TiSi2C3 (No. 156), ε_biax = -2.25% in the (0001) plane
functional: DFT-LDA
electron effective mass: 1.17 m_e

Al2AsSb (No. 156)
functional: PBEsol0
theoretical band gap: 1.50 eV

ReSnS2Se2 (No. 156)
functional: DFT-LDA
density of states within about 0.2 eV of the Fermi level: 0.524 states/eV per atom

24R-SiC, under uniaxial strain of +1.5% in the [0001] direction, other dimensions fixed
functional: DFT-LDA
theoretical band gap: 1.63 eV
expt.: unstrained SiC (24R, R3m): band gap 2.73 eV (8 K, exciton energy gap)

InAlN2 (P3m1)
functional: DFT (PBEsol)
formation energy: -0.66 eV/atom

Al3N2P (No. 156), at the lattice parameters of Ga3N2P
functional: optB86b-vdW
density of states within about 0.4 eV of the Fermi level: 0.059 states/eV per atom

SrCaZr2O6 (P4/mmm)
functional: DFT (PBE)
remark: doubtful
hole mass (harmonic mean over directions): 1.253 m_e

zinc-blende SiGe
functional: AM05
remark: doubtful: it includes the strain energy of another functional's geometry
energy relative to the Cm structure: 4.26 meV/atom

CdPbO2, sheet
functional: DFT (PBEsol)
electron effective mass: 0.67 m_e

AgAuSn2 (No. 164)
functional: DFT (PBE)
density: 9.399 g/cm³
mean distance to the nearest neighbour: 2.857 Å
lattice constant a: 4.410 Å
lattice constant c: 5.688 Å
mean distance from the Au site to its 8 nearest neighbours: 2.863 Å

famatinite Cu3SbS4 (No. 121), ε_biax = -1.5% in the (100) plane
functional: PET-OMat-S (machine-learned potential)
energy relative to the unstrained cell: 2.028 meV/atom
mean in-plane stress, positive in tension: -1.085 GPa

W3ReS2Se6 (No. 6), ε_biax = +1.5% in the (001) plane
functional: PBE+D3(BJ)
lattice constant a: 5.690 Å
lattice constant b: 3.267 Å
lattice constant c: 12.56 Å
density: 9.075 g/cm³
mean distance to the nearest neighbour: 2.490 Å
shortest distance from S to its first shell of neighbours: 2.425 Å

Cd6SSe5 (Cm)
functional: DFT (PBE)
theoretical smallest direct gap: 0.600 eV

Ir3Co7 (P3m1), +1% biaxial strain in the (0001) plane, other dimensions held
functional: DFT (PBEsol)
mean distance to the nearest neighbour: 2.487 Å
shortest distance from Co to its first shell of neighbours: 2.432 Å
longest distance from Co to its first shell of neighbours: 2.626 Å

NaBa4Sb3O (No. 140)
functional: DFT (PBE)
electron effective mass: 0.49 m_e

pyrochlore Y2Mn2O7, biaxially strained by +2% in the (110) plane, cell otherwise fixed
functional: DFT (PBEsol)
theoretical band gap: 1.00 eV